Computed values

According to HSE06-D3(BJ)//r2SCAN+rVV10, the reaction O-H* + Ru(C6H6)(chd) → O-Ru(C6H6)(chd·H)* (Ru(C6H6)(chd) = (benzene)(1,3-cyclohexadiene)ruthenium) on hydroxylated (-111) surface of monoclinic ZrO2, with 4.5 bridging OH groups per nm² (1.33 nm² cell) (remark: not checked against measurements) has a final-state energy with products adsorbed, relative to reactants at infinite separation of -0.12 eV.
At the transition-state theory on ωB97M-V//r2SCAN+rVV10 level, the reaction [C8H19O3P]* + Mo(CO)6 → [C8H19O3P]Mo(CO)5* + CO at a full inhibitor layer of octylphosphonic acid (bound by OctPO3H2 → OctPO3H2*; 4.5 per nm²) on a-Al2O3 with an OH site density of 7.2 sites/nm² (1.11 nm² cell, gas at 10 Pa) (remark: not checked against measurements; from a constrained structure, not a true saddle; one patch of a glass that a learned potential made; the final products' energy is unknown; the reference layer relaxed to a lower form; the slab has a lower form; with estimated vibrations) shows a lg(r_net / s⁻¹) per site, competing pathways excluded, T = 150 °C of -53.2, a lg(r_net / s⁻¹) per site, competing pathways excluded, T = 250 °C of -43.1 and a lg(r_net / s⁻¹) per site, competing pathways excluded, T = 350 °C of -36.2.